DFT results

Within r2SCAN+rVV10, Se on S's site beside a vacancy of S across the layer in free-standing monolayer 2H-MoS2 (remark: such values missed their lab check) is found to have an acceptor ionization energy (0/1-) of 1.55 eV, a charge-state transition level (0/1-) under the CBM of 0.21 eV and a (0/-1) transition level referenced to vacuum of -4.61 eV.
An Al-for-C substitution in 4H-silicon carbide (C_h site, net magnetic moment 2 μB when the charge is +1 and 1 μB when it is 0) was studied in r2SCAN meta-GGA (remark: the same atoms are lower as another defect; the spin is unsure; this method missed its lab check), where its charge-state transition level (1+/0) referenced to the VBM equals 1.00 eV and its donor ionization energy (1+/0) equals 1.61 eV.
Within r2SCAN+rVV10 with HSE06 band edges + a hydrogenic model with r2SCAN's band mass, a Se-for-Sb substitution in ordered AlSb0.5As0.5 (P-4m2) (alloy with ordered site occupancies) (remark: spin-orbit coupling matters here, and is left out; this method missed its lab check) is found to have a charge-state transition level (1+/0) referenced to the VBM of 1.31 eV and a donor ionization energy (1+/0) of 0.02 eV.
A Rh-for-Y substitution in rhombohedral yttrium oxyfluoride was studied in r2SCAN with HSE06 band edges (remark: less sure for a partly filled d or f shell; the host's gap may be too narrow), where its charge-state transition level (2+/1+) referenced to the VBM equals 1.75 eV, its charge-state transition level (2+/1+) under the CBM equals 4.89 eV, its charge-state transition level (1+/0) referenced to the VBM equals 2.25 eV, its donor ionization energy (1+/0) equals 4.38 eV, its acceptor ionization energy (0/1-) equals 2.92 eV and its charge-state transition level (0/1-) under the CBM equals 3.72 eV.
Within DD-r2SCAN, a Pt-for-Zr substitution in monoclinic zirconia (P21/c) (net spin moment: 1 μB for charge -3, 0 μB for charge -4, metastable defect configuration for charge -3) (remark: it has rearranged away from the named sites; one charge is never the lowest (negative U)) is found to have a charge-state transition level (3-/4-) referenced to the VBM of 4.03 eV and a charge-state transition level (3-/4-) under the CBM of 1.98 eV.
An As-for-O substitution in alpha-alumina (R-3c) (net spin moment: 0 μB for charge +3, 1 μB for charge +2, metastable defect configuration for charge +3) was studied in r2SCAN meta-GGA (remark: it has rearranged away from the named sites; one charge is never the lowest (negative U); this method missed its lab check), where its charge-state transition level (3+/2+) referenced to the VBM equals 2.08 eV and its charge-state transition level (3+/2+) under the CBM equals 5.07 eV.
Within HSE06 hybrid DFT, Be on Ga's site next to Zn on Ga's site in β-Ga2O3 (C2/m) (in its lowest form at each charge) (remark: the pair may not be bound; its two charges lie on unlike sites or axes; not checked against measurements) is found to have a charge-state transition level (1-/2-) referenced to the VBM of 1.82 eV, a dε(-1/-2)/dP, referenced to the VBM of 6 meV/GPa and a shift per unit pressure of the (-1/-2) trap depth measured from the conduction band edge, E_C − E_T of 41 meV/GPa.
Sn_W–H_ad defect pair in a free-standing trigonal-prismatic (2H) WSe2 monolayer was studied in r2SCAN+rVV10 with spin–orbit coupling (remark: the same atoms are lower as another defect; such values missed their lab check), where its charge-state transition level (1+/0) referenced to the VBM equals -0.08 eV, its donor ionization energy (1+/0) equals 1.50 eV, its (+1/0) transition level referenced to vacuum equals -5.17 eV, its acceptor ionization energy (0/1-) equals 0.70 eV, its charge-state transition level (0/1-) under the CBM equals 0.71 eV and its (0/-1) transition level referenced to vacuum equals -4.39 eV.